Computed values

compound; symmetry; functional; absorption of a small sphere in water (400 to 700 nm) [μm²/μm³]; absorption of a small sphere in water (700 to 1350 nm) [μm²/μm³]
PdSe2; R-3m; r²SCAN+rVV10; 14; 3.8
Hf4NiRh; I422; DFT (r2SCAN); 16; 4.0
AlRhSc2; Fm-3m; DFT (r2SCAN); 14; 9.9
CeP; Fm-3m; r²SCAN+rVV10; 11; 4.0
SnYBa2O6; Fm-3m; DFT (r2SCAN); 0.94; 4.1
Hf2YN3; Immm; DFT (r2SCAN); 59; 1.2
Zr4RhZn; P4/mmm; DFT (r2SCAN); 13; 4.7
Zn4Ca3Ba; P4/mmm; DFT (r2SCAN); 34; 7.0
PdNb8; I4/mmm; DFT (r2SCAN); 13; 2.8
Pt4Sr2Ge3As; P-4m2; DFT (r2SCAN); 28; 5.0
Hf6N; P-31m; DFT (r2SCAN); 13; 5.0
LaRh; Cmcm; DFT (r2SCAN); 12; 3.8
TiCoRuZn; F-43m; DFT (r2SCAN); 9.1; 3.7
In5Mg6Ge; P2/m; DFT (r2SCAN); 7.8; 2.4
Tl4CsSb2; Cmmm; r²SCAN+rVV10; 17; 5.0
L21 InPt2Sc; -; DFT (r2SCAN); 28; 2.9